C15H7Cl2N4O2 (P21/c, monoclinic), P = 0.5 GPa by r2SCAN+D3(BJ) → hole effective mass (harmonic mean over directions) 1.046 m_0
Cs2GeClBr3 (Immm, orthorhombic), -2% equibiaxial strain in (001) by r²SCAN → hole effective mass (harmonic mean over directions) 0.157 m_0, ΔE vs. the undeformed cell 4.933 meV atom⁻¹, half-trace of the in-plane stress tensor (compression negative) -1.053 GPa